DFT results

[HSE06@PBE] (11-20) GaAlO3 surface (R3c), 4.9-Å-thick slab: VBM depth below vacuum = 8.14 eV
[r²SCAN] CoFe (P21/m), neutral Fe antisite on the Co site (Fe_Co), supercell of 32 atoms, under iron-rich conditions: ΔEf = -0.33 eV
[LDA] Ni2SbAs (P-6m2), (11-20) surface, 11.3 Å film: workfunction = 5.00 eV
[PBE+D3(BJ)] In2AsSb (P-4m2), Te substituting for As, 1 in 8 (remark: doubtful: it includes the strain energy of another functional's geometry): ΔE_sub = 0.13 eV